Within HSE06+SOC, Si0.1875Ge0.8125/Si0.5Ge0.5 on Si0.125Ge0.875(001) is found to have an electron barrier from the first layer into the second of -0.329 eV, a hole barrier from the first layer into the second of 0.184 eV, a theoretical first layer's gap of 0.892 eV and a theoretical second layer's gap of 0.747 eV.
the junction between In₀.₂₅Al₀.₇₅As₀.₆₈₇₅P₀.₃₁₂₅ and Al₀.₉₃₇₅Ga₀.₀₆₂₅As₀.₈₁₂₅P₀.₁₈₇₅ on a (001) GaAs substrate was studied in HSE06+SOC, where its electron barrier from the first layer into the second equals -0.081 eV, its hole barrier from the first layer into the second equals 0.123 eV, its theoretical first layer's gap equals 1.915 eV and its theoretical second layer's gap equals 1.956 eV.
Within HSE06+SOC, the junction between Ge₀.₅₉₃₇₅Si₀.₄₀₆₂₅ and Ge₀.₄₆₈₇₅Si₀.₅₃₁₂₅ on a (001) Si₀.₅₆₂₅Ge₀.₄₃₇₅ substrate is found to have an electron barrier from the first layer into the second of -0.074 eV, a hole barrier from the first layer into the second of 0.131 eV, a theoretical first layer's gap of 0.924 eV and a theoretical second layer's gap of 0.981 eV.
Within HSE06+SOC, Hg0.375Mg0.625Te/Cd0.5625Mg0.4375Te on CdTe(001) is found to have an electron barrier from the first layer into the second of 0.413 eV, a hole barrier from the first layer into the second of 0.110 eV, a theoretical first layer's gap of 1.418 eV and a theoretical second layer's gap of 1.941 eV.
Within a dielectric-dependent hybrid+SOC, LaScO3/PbSnO3 on PbSnO3(001) (remark: this method failed a lab check: barrier for electrons) is found to have an electron barrier from the first layer into the second of -2.476 eV.
In0.625Al0.1875Ga0.1875Sb/InSb on InSb(001) was studied in HSE06+SOC, where its electron barrier from the first layer into the second equals -0.117 eV, its hole barrier from the first layer into the second equals -0.008 eV, its theoretical first layer's gap equals 0.202 eV and its theoretical second layer's gap equals 0.077 eV.
Zn0.125Cd0.875Te/MgTe on CdTe(001) was studied in HSE06+SOC, where its electron barrier from the first layer into the second equals 0.955 eV, its hole barrier from the first layer into the second equals 0.710 eV, its theoretical first layer's gap equals 1.270 eV and its theoretical second layer's gap equals 2.935 eV.
Within HSE06+SOC, Al0.8125Ga0.1875P/In0.0625Al0.9375P on AlP(110) is found to have an electron barrier from the first layer into the second of -0.089 eV, a hole barrier from the first layer into the second of 0.021 eV, a theoretical first layer's gap of 2.245 eV and a theoretical second layer's gap of 2.177 eV.
Within HSE06+SOC, In0.875Al0.125As0.5625P0.4375/InP on InP(001) is found to have an electron barrier from the first layer into the second of 0.088 eV, a hole barrier from the first layer into the second of 0.260 eV, a theoretical first layer's gap of 1.036 eV and a theoretical second layer's gap of 1.384 eV.
the junction between Al₀.₂₅Ga₀.₇₅As₀.₆₈₇₅P₀.₃₁₂₅ and In₀.₁₂₅Ga₀.₈₇₅As₀.₆₈₇₅P₀.₃₁₂₅ on a (001) In₀.₃₇₅Ga₀.₆₂₅P substrate was studied in HSE06+SOC, where its electron barrier from the first layer into the second equals -0.274 eV, its hole barrier from the first layer into the second equals -0.183 eV, its theoretical first layer's gap equals 1.951 eV and its theoretical second layer's gap equals 1.494 eV.
β-Al0.5Ga1.5O3/β-Al1.5In0.5O3 on β-Al1.5In0.5O3(−201) was studied in a dielectric-dependent hybrid+SOC, where its electron barrier from the first layer into the second equals 0.667 eV, its theoretical first layer's gap equals 5.359 eV and its theoretical second layer's gap equals 6.111 eV.
the junction between In0.75Al0.25As0.875P0.125 and Ga0.3125In0.6875As on a (110) Ga0.3125In0.6875As substrate was studied in HSE06+SOC, where its electron barrier from the first layer into the second equals -0.339 eV, its hole barrier from the first layer into the second equals -0.173 eV, its theoretical first layer's gap equals 0.971 eV and its theoretical second layer's gap equals 0.459 eV.
Within HSE06+SOC, Al0.0625Ga0.9375As0.4375P0.5625/GaAs on GaAs(001) is found to have an electron barrier from the first layer into the second of -0.228 eV, a hole barrier from the first layer into the second of -0.195 eV, a theoretical first layer's gap of 1.727 eV and a theoretical second layer's gap of 1.304 eV.
β-Ga2O3/β-Al0.75Ga1.25O3 on β-Al0.5Ga1.5O3(−201) was studied in a dielectric-dependent hybrid+SOC, where its electron barrier from the first layer into the second equals 0.592 eV, its theoretical first layer's gap equals 5.163 eV and its theoretical second layer's gap equals 5.886 eV.
Within HSE06+SOC, Al0.6875Ga0.3125As0.6875P0.3125/AlAs0.5625P0.4375 on GaAs0.375P0.625(001) is found to have an electron barrier from the first layer into the second of -0.180 eV, a hole barrier from the first layer into the second of 0.267 eV, a theoretical first layer's gap of 1.855 eV and a theoretical second layer's gap of 1.942 eV.
the junction between AlSb and Ga₀.₃₁₂₅Al₀.₆₈₇₅Sb on a (001) Al₀.₅₆₂₅Ga₀.₄₃₇₅Sb substrate was studied in HSE06+SOC, where its electron barrier from the first layer into the second equals 0.004 eV, its hole barrier from the first layer into the second equals -0.142 eV, its theoretical first layer's gap equals 1.505 eV and its theoretical second layer's gap equals 1.366 eV.